1. monoclinic arsenic(III) selenide, vanadium at the As position, on the 4e site with 3 Se neighbours at a mean 2.42 Å: r2SCAN+rVV10 Bader charge of the V atom (defect charge +1) 1.40 e, Bader charge of the V atom (defect charge 0) 1.34 e, Bader charge of the V atom (defect charge -1) 1.21 e
2. amorphous HfO2/amorphous Al2O3 heterostructure, O atom (bonded to 2 Hf at 1.93 to 1.96 Å with an angle of 151°; 4.8 Å from the defect's centre; 4.7 Å into the amorphous HfO2 from the interface) at an O vacancy (charge 0; 0.5 Å into the amorphous HfO2 from the interface) in a stack: PBEsol ΔSCF on HSE06 geometries (remark: atoms' shifts narrowly missed their lab check; one small model of the interface) core-level O 1s binding-energy shift (relative to the same atom without the defect) 0.13 eV, initial-state part of the O 1s shift (relative to the same atom without the defect) 0.10 eV, final-state (screening) part of the O 1s shift (relative to the same atom without the defect) 0.03 eV